Calculated properties

monoclinic HfO₂, uniaxial [001] strain of +2% by HSE06 → computed band gap 5.72 eV; vs expt.: unstrained HfO2 (monoclinic, P21/c): band gap = 5.8 eV
27R-SiC, (0001) plane strained biaxially by -1.6% by LAK → computed band gap 2.75 eV; vs expt.: unstrained SiC (α, P63mc): band gap = 3.0 eV (300 K, indirect)
CaNbP (P4/nmm, tetragonal), lattice parameters set to CaZrP values by r²SCAN+rVV10 → computed band gap 0.00 eV
YRh₃Ga₂ (P6/mmm, hexagonal) by mBEEF → computed band gap 0.00 eV